First-principles data

crystal & space group & system & method & result \\
\hline
cubic Ag$_{2}$O(111) slab & - & 8.1 Å film & PBEsol & ionization potential (IP) 5.14 eV \\
Al6 Co1 Rh3 Ru2 & Pmmm & Fe substituting for Rh (8-fold site), 16.7% Fe & PBE & lattice parameter a 3.006 Å; b-axis lattice constant 4.184 Å; lattice parameter c 12.54 Å; average distance from the dopant site to its 8 nearest neighbors 2.577 Å; volume change per atom -0.604 % \\
Ag2 Cu1 & - & (0001)-cut slab, about 13 Å thick ({111} on the underlying cubic axes) & WC & density of electronic states g(E) within roughly 0.2 eV on either side of the Fermi level 0.284 states/eV per atom \\
Sc2InAlN4 & Cm & - & r2SCAN & lattice parameter a 10.45 Å; b-axis lattice constant 3.146 Å; lattice parameter c 5.430 Å; lattice parameter β (conventional cell) 99.58 ° \\